{"compound": "K2CoNpO6", "space_group": "I4/mmm", "method": "HSE", "calculated band-gap energy [eV]": 2.24}
{"compound": "Y2Pt3AlSi4", "space_group": "P-4m2", "method": "r²SCAN", "Si 3p PDOS per atom integrated over occupied states": 2.9, "band center ε_3p − EF of occupied Si states [eV]": -4.31}
{"compound": "MnFeGa", "space_group": "I4mm", "method": "r²SCAN", "bare Drude plasma energy [eV]": 5.92, "minimum Drude plasma frequency over polarization directions [eV]": 5.86, "lowest plasmon energy ħω_pl [eV]": 16.93, "solar absorptance at zero transmittance [%]": 42, "daylight transmittance of a 10 nm film [%]": 28, "spectral width of the hyperbolic regime [eV]": 0.00}
{"compound": "Ba2SeF2", "space_group": "Fddd", "method": "r2SCAN+rVV10", "elastic constant C11 [GPa]": 68.0, "elastic constant C12 [GPa]": 42.5, "elastic constant C13 [GPa]": 26.2, "elastic constant C22 [GPa]": 61.2, "elastic constant C23 [GPa]": 35.2, "elastic constant C33 [GPa]": 116}
{"compound": "CsAu(NH3)", "space_group": "C2/c", "method": "r2SCAN shifted to the HSE06 gap", "refractive index approximately perpendicular to (001) at a wavelength of 589 nm": 2.69, "principal refractive index at 589 nm (5° from a)": 3.07, "n (E ∥ b, λ = 589 nm)": 2.98}
{"compound": "Ca3Ga3SbSi2O14", "space_group": "P321", "method": "r²SCAN", "mean Ca Bader volume [Å^3]": 12.5, "mean Ga Bader volume [Å^3]": 7.9, "mean Sb Bader volume [Å^3]": 8.8, "mean Si Bader volume [Å^3]": 2.9, "mean O Bader volume [Å^3]": 14.9}
{"compound": "Ca4Sn2F", "space_group": "I4/mmm", "method": "r²SCAN", "density of states at the Fermi energy including spin-orbit interaction [per eV per atom]": 0.60}
{"compound": "Sc5Ni4Al", "space_group": "P4/mmm", "method": "r²SCAN", "bare Drude plasma energy [eV]": 5.14, "minimum Drude plasma frequency over polarization directions [eV]": 4.32, "lowest plasmon energy ħω_pl [eV]": 13.60, "solar absorptance at zero transmittance [%]": 43, "daylight transmittance of a 10 nm film [%]": 39, "spectral width of the hyperbolic regime [eV]": 0.00}
{"compound": "Cs2Na2ThSe4", "space_group": "C2/m", "method": "r2SCAN+rVV10", "E_form [eV atom⁻¹]": -1.62}
{"compound": "GaCr3Se5", "space_group": "C2/m", "method": "r²SCAN", "Ga 4s PDOS per atom integrated over occupied states": 1.9, "gallium 4s band centre (filled states only, valence band top at zero) [eV]": -4.47, "Ga 4p PDOS per atom integrated over occupied states": 1.0, "Cr 3d PDOS per atom integrated over occupied states": 4.7, "chromium 3d band centre (filled states only, valence band top at zero) [eV]": -2.57, "Se 4p PDOS per atom integrated over occupied states": 4.6}
{"compound": "SrCd3Cl8", "space_group": "R-3m", "method": "r2SCAN+rVV10", "mean atomic volume [Å³/atom]": 26.2}
{"compound": "Mn2S3", "space_group": "R-3", "method": "r²SCAN", "density of states at the Fermi level [per eV per atom]": 0.29}